Simulation summary

Within DFT (r2SCAN), TiCs2F2Br4 in C2/m, monoclinic is found to have an onset of strong absorption (10 per μm) of 2.307 eV, a reflectance at 589 nm of 14.22 %, a refractive index at 589 nm of 2.209, an extinction coefficient at 589 nm of 0.064, a refractive index at 193 nm of 1.615 and an extinction coefficient at 193 nm of 0.956.
Within mTASK, Ga2SeSTe in Cc (+4.5% shear strain between [010] and [001]) is found to have an onset of strong absorption (10 per μm) of 3.696 eV, a reflectance at 589 nm of 17.09 %, a refractive index at 589 nm of 2.410, an extinction coefficient at 589 nm of 0.000, a refractive index at 193 nm of 2.177 and an extinction coefficient at 193 nm of 1.488.
Within hybrid DFT (HSE06), monoclinic TaInO4 (+2% biaxial (010) strain at constant perpendicular cell length) is found to have an onset of strong absorption (10 per μm) of 5.428 eV, a reflectance at 589 nm of 12.39 %, a refractive index at 589 nm of 2.087, an extinction coefficient at 589 nm of 0.000, a refractive index at 193 nm of 3.023 and an extinction coefficient at 193 nm of 1.057.
Within HSEsol, alpha-PbO2-type SnO2 ([001] axis strained uniaxially by +1.2%) is found to have an onset of strong absorption (10 per μm) of 4.883 eV, a reflectance at 589 nm of 10.52 %, a refractive index at 589 nm of 1.960, an extinction coefficient at 589 nm of 0.000, a refractive index at 193 nm of 2.178 and an extinction coefficient at 193 nm of 0.369. Measurements on unstrained SnO2 (P42/mnm) find a refractive index of 2 (at 589 nm).
MgGeAs2 in I-42d, tetragonal was studied in DFT (r2SCAN), where its onset of strong absorption (10 per μm) equals 1.964 eV, its reflectance at 589 nm equals 41.40 %, its refractive index at 589 nm equals 4.345, its extinction coefficient at 589 nm equals 1.043, its refractive index at 193 nm equals 1.494 and its extinction coefficient at 193 nm equals 2.345.
Within DFT (r2SCAN), Li3AsO4 in P-43n, cubic (+3% biaxial (001) strain at constant perpendicular cell length) is found to have an onset of strong absorption (10 per μm) of 5.515 eV, a reflectance at 589 nm of 7.028 %, a refractive index at 589 nm of 1.722, an extinction coefficient at 589 nm of 0.000, a refractive index at 193 nm of 2.092 and an extinction coefficient at 193 nm of 0.334.
Li2CdSiS2Se2 in Pm was studied in hybrid DFT (HSE06), where its onset of strong absorption (10 per μm) equals 4.090 eV, its reflectance at 589 nm equals 15.46 %, its refractive index at 589 nm equals 2.296, its extinction coefficient at 589 nm equals 0.000, its refractive index at 193 nm equals 2.362 and its extinction coefficient at 193 nm equals 1.312.
Within hybrid DFT (HSE06), Sn2CaTe3 in P-3m1, trigonal is found to have an onset of strong absorption (10 per μm) of 1.731 eV, a reflectance at 589 nm of 50.25 %, a refractive index at 589 nm of 5.594, an extinction coefficient at 589 nm of 1.223, a refractive index at 193 nm of 0.930 and an extinction coefficient at 193 nm of 1.645.